{"compound": "polar Pca2₁ phase of HfO₂ with 3.12 cat.% Ba and compensating vacancies on 1.56% of O sites", "system": "+2% biaxial strain relative to the polar phase's (111) plane, lowest-energy orientation for this phase, one Hf₃₁BaO₆₃ SQS cell", "method": "r²SCAN+rVV10", "remark": "not checked against measurements", "shortest edge of the pseudocubic cell [Å]": 5.062, "middle edge of the pseudocubic cell [Å]": 5.101, "longest edge of the pseudocubic cell [Å]": 5.301}
{"compound": "tetragonal (P42/nmc) Hf₀.₅Zr₀.₅O₂:Sr with Sr at a cation-site fraction of 3.12% and compensating V_O at an O-site fraction of 1.56%", "system": "-3% biaxial strain relative to the polar phase's (001) plane, lowest-energy orientation for this phase, one Zr₁₆Hf₁₅SrO₆₃ SQS cell", "method": "r²SCAN+rVV10", "remark": "not checked against measurements", "shortest edge of the pseudocubic cell [Å]": 4.895, "middle edge of the pseudocubic cell [Å]": 5.104, "longest edge of the pseudocubic cell [Å]": 5.244}